DFT results

r²SCAN on r²SCAN+rVV10 geometries run on Pca2_1 ZrO2 (001) slab in vacuum (6 cation layers), [001] polar axis, 1×2 in-plane cell, 2 × (OH⁻ added to the positive side, H⁺ to the negative side), 1 × Zr→Zn substitution and 1 × O vacancy in each 53 Å² cell, dopants at mid-thickness (remark: not checked against measurements; the doped film is only metastable; includes a rearrangement of a face) finished: Zn solution energy with wurtzite ZnO as source and monoclinic ZrO2 as sink = 0.712 eV per Zn